PET-OMat-S (machine-learned potential) predicts that ZrTiSi2 in Pmmm has a K0 of 115 GPa.
MACE-MPA-0 (machine-learned potential) predicts that Ag3Zn3Ga2 in P-6m2 has a K0 of 68 GPa.
PET-OMat-S (machine-learned potential) predicts that Ni2AlFe in P4/mmm has a K0 of 164 GPa.
PET-OMAD-S+D3(BJ) (machine-learned potential) predicts that NaGaTe2 in I4/mcm has a K0 of 31 GPa.
PET-OMat-S (machine-learned potential) gives HfV in P-6m2 a K0 of 111 GPa.
PET-MAD-S 1.6 (machine-learned potential) gives K4LiGaF8 in C2/m a K0 of 41 GPa.
PET-OMat-S (machine-learned potential) gives wurtzite SiGe in P63mc a K0 of 72 GPa.
MACE-MPA-0 (machine-learned potential) predicts that IrPd2NiGe4 in Pm has a K0 of 131 GPa.